Compound & Space group & System & Method & Remark & Result \\
\hline
Ta2Mg2O7 & P-1 & - & HSE06 & - & optical permittivity ε_opt 3.51; n 1.87; birefringence magnitude 0.144; normal-incidence reflectance below the band gap 0.092; optical polarizability 15.0 Å³ per formula unit \\
Ni2La2O5 & P42/m & 300 K & r2SCAN+U & - & size of cubic forces relative to harmonic forces in per cent for classical thermal motion 15; 100 × τ_4ph⁻¹/τ_total⁻¹ for heat-carrying modes 3; percent of lattice heat conduction due to interband phonon tunneling 3 \\
Sr2NF & Fd-3m & - & r²SCAN & - & mean on-site force constant Φii of Sr 110 N/m; mean on-site force constant Φii of N 106 N/m; mean on-site force constant Φii of F 32 N/m \\
GaCuTeSe & I212121 & n-type conduction & r2SCAN+SOC & The undoped crystal's own electrons and holes change the coefficient by 10 μV/K or more up to 10¹⁸ per cm³ at 900 K, and the second set's often at heavier doping and lower temperature too. Those values hang on the gap, and on giving electrons and holes the same relaxation time. r2SCAN usually makes a gap too narrow. HSE06 gives these bands a gap of 1.09 eV & maximum power factor per unit relaxation time (PF/τ) for Seebeck magnitudes ≥ 100 μV/K at 300 K 1.0 ×10¹⁰ W/(m K² s); maximum power factor per unit relaxation time (PF/τ) for Seebeck magnitudes ≥ 100 μV/K at 600 K 10 ×10¹⁰ W/(m K² s) \\
Sc2C & P-3m1 & - & r²SCAN & - & volume per atom 18.1 Å³ per atom \\
TiCr3Mg2S8 & R-3m & 300 K & r²SCAN & - & intragranular κ_lat along the a axis (grain size 100 nm) 6.3 W/(m·K); lattice contribution to the thermal conductivity along b within one grain of size 100 nm 6.3 W/(m·K); c-axis lattice thermal conductivity of a single 100 nm grain 5.9 W/(m·K) \\
Au3CsS2 & P-3m1 & - & r2SCAN+rVV10 & - & computed minimum direct energy gap 2.17 eV; computed SOC-corrected band gap 1.89 eV \\
IrP2 & P21/c & positive charge carriers (holes) & r2SCAN+SOC & The undoped crystal's own electrons and holes change the coefficient by 10 μV/K or more up to 10¹⁹ per cm³ at 900 K, and the second set's often at heavier doping and lower temperature too. Those values hang on the gap, and on giving electrons and holes the same relaxation time. r2SCAN usually makes a gap too narrow. HSE06 gives these bands a gap of 1.17 eV & S (900 K, doping 1e+18 cm⁻³) 360 μV/K; S (900 K, doping 1e+19 cm⁻³) 488 μV/K; S (900 K, doping 1e+20 cm⁻³) 310 μV/K; S (900 K, doping 1e+21 cm⁻³) 139 μV/K \\
L10 MnIr & P4/mmm & at 300 K & r²SCAN & - & size of cubic forces relative to harmonic forces in per cent for classical thermal motion 13; 100 × τ_4ph⁻¹/τ_total⁻¹ for heat-carrying modes 6; percent of lattice heat conduction due to interband phonon tunneling 0.00 \\
Sr2Zn2O2TeSe & P3m1 & - & r²SCAN & - & NLO coefficient d_powder 3.77 pm/V; maximum second-order NLO coefficient d for co-polarized fundamental and SH waves 5.84 pm/V; Miller δ 0.053 pm/V \\
Cu3Tb3Sb4 & I-43d & - & r²SCAN & - & Tb phonon band center 94 cm-1; Cu phonon band center 154 cm-1; Sb phonon band center 125 cm-1 \\
InCa & Pm-3m & - & r²SCAN & - & total e–ph coupling constant 0.56; partial λ of the lowest three phonon branches relative to λ_tot 86 %; superconducting transition temperature 0.74 K; anisotropic Tc 0.77 K; McMillan superconducting critical temperature 0.88 K; critical temperature Tc estimated with the Allen–Dynes equation 0.90 K \\
YNaSiO4 & Pnma & 600 K & r²SCAN & - & size of cubic forces relative to harmonic forces in per cent for classical thermal motion 21; 100 × τ_4ph⁻¹/τ_total⁻¹ for heat-carrying modes 12; percent of lattice heat conduction due to interband phonon tunneling 18 \\
RhSiTe3 & R-3 & 300 K & r2SCAN+rVV10 & - & median group velocity of heat-carrying phonons along the direction of lowest thermal conductivity 1.0 km s⁻¹; median relaxation time τ of the heat carriers in the most thermally resistive direction 110 ps \\
wurtzite InP & P63mc & electrons & r2SCAN+SOC & - & S (600 K, doping 1e+18 cm⁻³) -282 μV/K; S (600 K, doping 1e+19 cm⁻³) -119 μV/K; S (600 K, doping 1e+20 cm⁻³) -73 μV/K \\
RhTbSi3 & I4mm & - & r2SCAN+SOC & The undoped crystal's own electrons and holes change the coefficient by 10 μV/K or more up to 10²¹ per cm³ at 300 K, up to 10²¹ at 600 K and up to 10²¹ at 900 K, and the second set's often at heavier doping and lower temperature too. Those values hang on the overlap, and on giving electrons and holes the same relaxation time. In the DFT code and without spin-orbit coupling, HSE06 gives these bands no gap & undoped thermopower S at 300 K with relaxation time inversely proportional to the DOS 8 μV/K; undoped thermopower S at 600 K with relaxation time inversely proportional to the DOS 12 μV/K; undoped thermopower S at 900 K with relaxation time inversely proportional to the DOS 13 μV/K \\